First-principles data

DFT-r2SCAN predicts that an H atom (of a hydroxyl; nearest O at 0.979 and 1.86 Å; its O has In at 2.14 Å (which has 5 O), In at 2.25 Å (5 O)) at interstitial H (charge +1; as a hydroxyl; nearest metals In at 2.6 Å, In at 2.6 Å, In at 2.6 Å, Zn at 2.7 Å and Zn at 3.0 Å) in amorphous InGaZnO4 (cooled at 3 K/ps) (remark: such values missed their lab check, which had only other elements; a learned potential made the glass) has a ²H NMR quadrupolar coupling parameter C_Q of 0.251 MHz and an asymmetry parameter of the nuclear quadrupole interaction of 0.03.